Simulation summary

formula  space group  case  method  remark  formation energy per atom [eV per atom]
ErTlS₂  R3̄m, no. 166  -  r2SCAN  -  -1.9
YCoOsGe₂  I4̄m2, no. 119  -  HSE06  doubtful: it includes the strain energy of another functional's geometry  -0.5
Ru₄ZnGa₅  P4/mmm, no. 123  -  r2SCAN  -  -0.3
In₃Al₃As₂Sb₄  P3m1, no. 156  -  SG4  -  -0.1
Pb₂HfNbO₆  Fm3̄m, no. 225  -  MS1  doubtful: it includes the strain energy of another functional's geometry  -2.3
In₅Ga₃As₈  Pmm2, no. 25  Pmm2 configuration, 54% heteroatomic pairs  r2SCAN  -  -0.4
NbZrW₂C₄  Imma, no. 74  Imma configuration, 62% heteroatomic pairs  r2SCAN  -  -0.3
C₅H₁₂Se₄  I4̄, no. 82  -  HSE06  doubtful: it includes the strain energy of another functional's geometry  -0.1